When V3Ru (Fm-3m) is calculated with r²SCAN (remark: metallic, and in good metals electrons carry most of the heat), the electronic thermal conductivity by Wiedemann Franz at 300 K is 90 W/(m K), the bulk over shear modulus is 2.63, the longitudinal sound speed is 6.73 km/s, the transverse sound speed is 3.38 km/s, the mean sound speed is 3.79 km/s, the Debye temperature is 479 K and the minimum lattice thermal conductivity is 1.3 W/(m K). We ran r2SCAN+rVV10 on CeAsTe (I4/mmm, no. 139) and found that its volume is 26 Å³ per atom. When V2MnBaK2O8 (P-3m1, no. 164) is calculated with r2SCAN+U, the shear modulus is 37.7 GPa, the Young's modulus is 96.4 GPa, the Poisson ratio is 0.28, the density is 4.00 g/cm³, the hydrostatic bulk modulus is 73.1 GPa and the universal anisotropy index is 0.24. We ran r²SCAN on La2MgN2Cl2 (I4/mmm) and found that its energy of formation is -1.9 eV per atom. When Sr2Ag4In5 (Immm) is calculated with r²SCAN, the unscreened plasma energy of free electrons is 4.81 eV, the least unscreened plasma energy over polarisations is 4.45 eV, the lowest plasmon is 10.59 eV, the plasmonic quality −ε1/ε2 at 633 nm is 0.61, the sunlight absorbed by an opaque piece is 29 % and the daylight through a 10 nm film is 23 %. We ran r²SCAN on Pd5Se (Cmmm, no. 65) and found that its resistivity times mean free path along worst axis is 12.2 ×10⁻¹⁶ Ω m². We ran r²SCAN on RuB (Immm, no. 71) and found that its permittivity at 633 nm (ε1) is 5.8 and its permittivity at 633 nm (ε2) is 7.5. We ran r2SCAN+rVV10 on K2Rh2USe6 (C2/m) and found that its computed band gap is 0.4 eV.